First-principles data

Compound & Space group & Functional & Largest spin moment on one atom [μB] \\
\hline
perovskite RbMnF3 & Pm-3m & PBE & 4.530 \\
NaV$_6$CuO$_{12}$ & #3 & r2SCAN & 1.700 \\